Relaxed structures from a DFT study of BAs (F-43m); in biaxial tension in (100)

They can include metastable forms, forms that only their symmetry keeps from distorting, and reference structures, such as a clean host or a free molecule. Many lattices were held, and may come from another functional.

The crystal (BAs), relaxed in r2SCAN with its biaxial tensile strain held at 0.8% and its other strains free:
{"group": "I-4m2", "cell": {"a": 3.411, "c": 4.768}, "sites": [["As", "2d", 0, 0.5, 0.75], ["B", "2a", 0, 0, 0]]}

The crystal (BAs), relaxed in r2SCAN with its biaxial tensile strain held at 2% and its other strains free:
{"group": "I-4m2", "cell": {"a": 3.452, "c": 4.742}, "sites": [["As", "2d", 0, 0.5, 0.75], ["B", "2a", 0, 0, 0]]}

The crystal (BAs), relaxed in r2SCAN with its biaxial tensile strain held at 4% and its other strains free:
{"group": "I-4m2", "cell": {"a": 3.52, "c": 4.698}, "sites": [["As", "2d", 0, 0.5, 0.75], ["B", "2a", 0, 0, 0]]}

The crystal (BAs), relaxed in r2SCAN with its biaxial tensile strain held at 6% and its other strains free:
{"group": "I-4m2", "cell": {"a": 3.587, "c": 4.653}, "sites": [["As", "2d", 0, 0.5, 0.75], ["B", "2a", 0, 0, 0]]}

The crystal (BAs), relaxed in r2SCAN with its biaxial tensile strain held at 8% and its other strains free:
{"group": "I-4m2", "cell": {"a": 3.655, "c": 4.606}, "sites": [["As", "2d", 0, 0.5, 0.75], ["B", "2a", 0, 0, 0]]}

The crystal (BAs), relaxed in r2SCAN with its biaxial tensile strain held at 10% and its other strains free:
{"group": "I-4m2", "cell": {"a": 3.723, "c": 4.558}, "sites": [["As", "2d", 0, 0.5, 0.75], ["B", "2a", 0, 0, 0]]}

The crystal (BAs), relaxed in r2SCAN with its biaxial tensile strain held at 12% and its other strains free:
{"group": "I-4m2", "cell": {"a": 3.79, "c": 4.501}, "sites": [["As", "2d", 0, 0.5, 0.75], ["B", "2a", 0, 0, 0]]}

The crystal (BAs), relaxed in r2SCAN with its biaxial tensile strain held at 14% and its other strains free:
{"group": "I-4m2", "cell": {"a": 3.858, "c": 4.434}, "sites": [["As", "2d", 0, 0.5, 0.75], ["B", "2a", 0, 0, 0]]}

The crystal (BAs), relaxed in r2SCAN with its biaxial tensile strain held at 16% and its other strains free:
{"group": "I-4m2", "cell": {"a": 3.926, "c": 4.366}, "sites": [["As", "2d", 0, 0.5, 0.75], ["B", "2a", 0, 0, 0]]}

The crystal (BAs), relaxed in r2SCAN with its biaxial tensile strain held at 18% and its other strains free:
{"group": "I-4m2", "cell": {"a": 3.993, "c": 4.288}, "sites": [["As", "2d", 0, 0.5, 0.75], ["B", "2a", 0, 0, 0]]}

The crystal (BAs), relaxed in r2SCAN with its biaxial tensile strain held at 20% and its other strains free:
{"group": "I-4m2", "cell": {"a": 4.061, "c": 4.205}, "sites": [["As", "2d", 0, 0.5, 0.75], ["B", "2a", 0, 0, 0]]}

The crystal (BAs), relaxed in r2SCAN with its biaxial tensile strain held at 22% and its other strains free:
{"group": "I-4m2", "cell": {"a": 4.129, "c": 4.108}, "sites": [["As", "2d", 0, 0.5, 0.75], ["B", "2a", 0, 0, 0]]}

The crystal (BAs), relaxed in r2SCAN with its biaxial tensile strain held at 26% and its other strains free:
{"group": "I-4m2", "cell": {"a": 4.264, "c": 3.868}, "sites": [["As", "2d", 0, 0.5, 0.75], ["B", "2a", 0, 0, 0]]}

The crystal (BAs), relaxed in r2SCAN with its biaxial tensile strain held at 28% and its other strains free:
{"group": "I-4m2", "cell": {"a": 4.332, "c": 3.668}, "sites": [["As", "2d", 0, 0.5, 0.75], ["B", "2a", 0, 0, 0]]}

The crystal (BAs), relaxed in r2SCAN with its biaxial tensile strain held at 24% and its other strains free:
{"group": "I-4m2", "cell": {"a": 4.196, "c": 3.992}, "sites": [["As", "2d", 0, 0.5, 0.75], ["B", "2a", 0, 0, 0]]}

The crystal (BAs), relaxed in PBEsol with its biaxial tensile strain held at 0.8% and its other strains free:
{"group": "I-4m2", "cell": {"a": 3.398, "c": 4.747}, "sites": [["As", "2d", 0, 0.5, 0.75], ["B", "2a", 0, 0, 0]]}

The crystal (BAs), relaxed in PBEsol with its biaxial tensile strain held at 2% and its other strains free:
{"group": "I-4m2", "cell": {"a": 3.438, "c": 4.718}, "sites": [["As", "2d", 0, 0.5, 0.75], ["B", "2a", 0, 0, 0]]}

The crystal (BAs), relaxed in PBEsol with its biaxial tensile strain held at 4% and its other strains free:
{"group": "I-4m2", "cell": {"a": 3.505, "c": 4.668}, "sites": [["As", "2d", 0, 0.5, 0.75], ["B", "2a", 0, 0, 0]]}

The crystal (BAs), relaxed in PBEsol with its biaxial tensile strain held at 6% and its other strains free:
{"group": "I-4m2", "cell": {"a": 3.573, "c": 4.616}, "sites": [["As", "2d", 0, 0.5, 0.75], ["B", "2a", 0, 0, 0]]}

The crystal (BAs), relaxed in PBEsol with its biaxial tensile strain held at 8% and its other strains free:
{"group": "I-4m2", "cell": {"a": 3.64, "c": 4.56}, "sites": [["As", "2d", 0, 0.5, 0.75], ["B", "2a", 0, 0, 0]]}

The crystal (BAs), relaxed in PBEsol with its biaxial tensile strain held at 10% and its other strains free:
{"group": "I-4m2", "cell": {"a": 3.708, "c": 4.496}, "sites": [["As", "2d", 0, 0.5, 0.75], ["B", "2a", 0, 0, 0]]}

The crystal (BAs), relaxed in PBEsol with its biaxial tensile strain held at 12% and its other strains free:
{"group": "I-4m2", "cell": {"a": 3.775, "c": 4.424}, "sites": [["As", "2d", 0, 0.5, 0.75], ["B", "2a", 0, 0, 0]]}

The crystal (BAs), relaxed in PBEsol with its biaxial tensile strain held at 14% and its other strains free:
{"group": "I-4m2", "cell": {"a": 3.842, "c": 4.346}, "sites": [["As", "2d", 0, 0.5, 0.75], ["B", "2a", 0, 0, 0]]}

The crystal (BAs), relaxed in PBEsol with its biaxial tensile strain held at 16% and its other strains free:
{"group": "I-4m2", "cell": {"a": 3.91, "c": 4.248}, "sites": [["As", "2d", 0, 0.5, 0.75], ["B", "2a", 0, 0, 0]]}

The crystal (BAs), relaxed in PBEsol with its biaxial tensile strain held at 18% and its other strains free:
{"group": "I-4m2", "cell": {"a": 3.977, "c": 4.148}, "sites": [["As", "2d", 0, 0.5, 0.75], ["B", "2a", 0, 0, 0]]}

The crystal (BAs), relaxed in PBEsol with its biaxial tensile strain held at 20% and its other strains free:
{"group": "I-4m2", "cell": {"a": 4.045, "c": 4.025}, "sites": [["As", "2d", 0, 0.5, 0.75], ["B", "2a", 0, 0, 0]]}

The crystal (BAs), relaxed in PBEsol with its biaxial tensile strain held at 24% and its other strains free:
{"group": "I-4m2", "cell": {"a": 4.18, "c": 3.671}, "sites": [["As", "2d", 0, 0.5, 0.75], ["B", "2a", 0, 0, 0]]}

The crystal (BAs), relaxed in PBEsol with its biaxial tensile strain held at 26% and its other strains free:
{"group": "I-4m2", "cell": {"a": 4.247, "c": 2.843}, "sites": [["As", "2c", 0, 0.5, 0.25], ["B", "2a", 0, 0, 0]]}

The crystal (BAs), relaxed in PBEsol with its biaxial tensile strain held at 22% and its other strains free:
{"group": "I-4m2", "cell": {"a": 4.112, "c": 3.871}, "sites": [["As", "2d", 0, 0.5, 0.75], ["B", "2a", 0, 0, 0]]}

The crystal (BAs), relaxed in RPBE with its biaxial tensile strain held at 0.8% and its other strains free:
{"group": "I-4m2", "cell": {"a": 3.449, "c": 4.822}, "sites": [["As", "2d", 0, 0.5, 0.75], ["B", "2a", 0, 0, 0]]}

The crystal (BAs), relaxed in RPBE with its biaxial tensile strain held at 2% and its other strains free:
{"group": "I-4m2", "cell": {"a": 3.49, "c": 4.796}, "sites": [["As", "2d", 0, 0.5, 0.75], ["B", "2a", 0, 0, 0]]}

The crystal (BAs), relaxed in RPBE with its biaxial tensile strain held at 4% and its other strains free:
{"group": "I-4m2", "cell": {"a": 3.559, "c": 4.754}, "sites": [["As", "2d", 0, 0.5, 0.75], ["B", "2a", 0, 0, 0]]}

The crystal (BAs), relaxed in RPBE with its biaxial tensile strain held at 6% and its other strains free:
{"group": "I-4m2", "cell": {"a": 3.627, "c": 4.71}, "sites": [["As", "2d", 0, 0.5, 0.75], ["B", "2a", 0, 0, 0]]}

The crystal (BAs), relaxed in RPBE with its biaxial tensile strain held at 8% and its other strains free:
{"group": "I-4m2", "cell": {"a": 3.696, "c": 4.666}, "sites": [["As", "2d", 0, 0.5, 0.75], ["B", "2a", 0, 0, 0]]}

The crystal (BAs), relaxed in RPBE with its biaxial tensile strain held at 10% and its other strains free:
{"group": "I-4m2", "cell": {"a": 3.764, "c": 4.62}, "sites": [["As", "2d", 0, 0.5, 0.75], ["B", "2a", 0, 0, 0]]}

The crystal (BAs), relaxed in RPBE with its biaxial tensile strain held at 12% and its other strains free:
{"group": "I-4m2", "cell": {"a": 3.833, "c": 4.567}, "sites": [["As", "2d", 0, 0.5, 0.75], ["B", "2a", 0, 0, 0]]}

The crystal (BAs), relaxed in RPBE with its biaxial tensile strain held at 14% and its other strains free:
{"group": "I-4m2", "cell": {"a": 3.901, "c": 4.508}, "sites": [["As", "2d", 0, 0.5, 0.75], ["B", "2a", 0, 0, 0]]}

The crystal (BAs), relaxed in RPBE with its biaxial tensile strain held at 16% and its other strains free:
{"group": "I-4m2", "cell": {"a": 3.969, "c": 4.443}, "sites": [["As", "2d", 0, 0.5, 0.75], ["B", "2a", 0, 0, 0]]}

The crystal (BAs), relaxed in RPBE with its biaxial tensile strain held at 18% and its other strains free:
{"group": "I-4m2", "cell": {"a": 4.038, "c": 4.367}, "sites": [["As", "2d", 0, 0.5, 0.75], ["B", "2a", 0, 0, 0]]}

The crystal (BAs), relaxed in RPBE with its biaxial tensile strain held at 20% and its other strains free:
{"group": "I-4m2", "cell": {"a": 4.106, "c": 4.284}, "sites": [["As", "2d", 0, 0.5, 0.75], ["B", "2a", 0, 0, 0]]}

The crystal (BAs), relaxed in RPBE with its biaxial tensile strain held at 22% and its other strains free:
{"group": "I-4m2", "cell": {"a": 4.175, "c": 4.184}, "sites": [["As", "2d", 0, 0.5, 0.75], ["B", "2a", 0, 0, 0]]}

The crystal (BAs), relaxed in RPBE with its biaxial tensile strain held at 26% and its other strains free:
{"group": "I-4m2", "cell": {"a": 4.312, "c": 3.895}, "sites": [["As", "2d", 0, 0.5, 0.75], ["B", "2a", 0, 0, 0]]}

The crystal (BAs), relaxed in RPBE with its biaxial tensile strain held at 28% and its other strains free:
{"group": "I-4m2", "cell": {"a": 4.38, "c": 2.868}, "sites": [["As", "2c", 0, 0.5, 0.25], ["B", "2a", 0, 0, 0]]}

The crystal (BAs), relaxed in RPBE with its biaxial tensile strain held at 24% and its other strains free:
{"group": "I-4m2", "cell": {"a": 4.243, "c": 4.057}, "sites": [["As", "2d", 0, 0.5, 0.75], ["B", "2a", 0, 0, 0]]}
